Computed values

| formula | space group | system | method | remark | minimum optical phonon frequency ω_min at the Γ point (imaginary modes negative) [cm^-1] |
|---|---|---|---|---|---|
| Li3ClI2 | Imm2 | - | DFT-PBEsol | - | 40.68 |
| Ta5Mo | P-3m1 | - | EAM (force field) | - | 94.91 |
| TaMoRuIr5 | Pmm2 | - | SevenNet-0 (machine-learned potential) | - | 53.20 |
| NpAl3 | Pm-3m | +4.5% uniaxial strain along [110] | SevenNet-0 (machine-learned potential) | not the ground state | 86.57 |
| FeCo4Ga3 | Pmmm | - | MACE-MPA-0 (machine-learned potential) | - | 91.39 |
| Mg4PtPd2Ag | R-3m | - | PET-OMat-S (machine-learned potential) | - | 65.44 |
| Fe4Mn3Ni | Pmmm | - | PET-OMat-S (machine-learned potential) | - | 65.49 |
| MnCoTiSi2 | I-4m2 | - | DFT-r2SCAN | doubtful | 159.7 |
| C6H12N4O8Ge | P-1 | - | HSE06+D3(BJ) | doubtful: the cell isn't fully relaxed | 28.49 |
| Np2Rh2Al | P4/mbm | - | DFT-PBEsol | - | 36.76 |
| Ta4Fe3 | P6/mmm | - | MACE-MPA-0 (machine-learned potential) | - | 84.40 |
| Cd7Se5Te2 | R3m | - | MACE-MPA-0 (machine-learned potential) | - | 17.17 |